Computed values

formula & system & functional & remark & reaction energy (each species adsorbed separately) [eV] \\
\hline
the reaction AlHCl2* → AlHCl* + Cl* on Mo(110) & - & RPBE//rev-vdW-DF2 & this method puts whole depositions too far uphill & -0.79 \\
reaction Ru(cyclo[C(CH(CH2)(CH3))CHCHC(CH3)CHCH])(chd)* → Ru(chd)* + cyclo[C(CH(CH2)(CH3))CHCHC(CH3)CHCH]* on Ru(10-15) & chd: 1,3-cyclohexadiene & rev-vdW-DF2 & this method puts whole depositions too far uphill & -1.06 \\